DFT results

[r2SCAN+rVV10] Si(111) with every top Si atom bearing a single H, etch step (*Si)SiH(OH)2 + H2O(g) → *SiH + SiH(OH)3(g) (H2O breaking the last Si-Si back bond), cell area 1.15 nm²: product-state length of the new Si-H bond = 1.50 angstrom